Simulation summary

When a Zn atom (bonded to 3 O at 1.97 to 2.06 Å and 1 Zn at 2.79 Å; 1.8 Å from the defect's centre; 5.6 Å into the amorphous InGaZn4O7 from the interface) at an O vacancy (charge 0; 5.5 Å into the amorphous InGaZn4O7 from the interface) in a stack of amorphous HfO2 on amorphous InGaZn4O7 is calculated with HSE06 hybrid DFT (remark: one small model of the interface), the intrinsic-atomic-orbital (IAO) charge of Zn (ground state) is 1.28 e.